First-principles data

bilayer with phosphorene on top of PtSe<sub>2</sub>; r2SCAN+rVV10; binding energy: 18.4 meV/Å²; spacing: 3.38 Å; interface dipole: -0.0383 eV
bilayer with CH on top of Bi<sub>2</sub>Te<sub>3</sub>; r2SCAN+rVV10; binding energy: 12.6 meV/Å²; spacing: 2.94 Å; interface dipole: -0.0934 eV
bilayer with GaGeTe on top of PdS<sub>2</sub>; r2SCAN+rVV10; binding energy: 13.8 meV/Å²; spacing: 3.49 Å; interface dipole: -0.0401 eV
bilayer with WSeS on top of MoTeSe; r2SCAN+rVV10; binding energy: 17.5 meV/Å²; spacing: 3.44 Å; interface dipole: -0.0142 eV